Computed values

FeMnBr4, 2D sheet, +4% uniaxial strain in its plane, at right angles to a shortest lattice vector
functional: r2SCAN
net magnetic moment μ: 1.50 μB/atom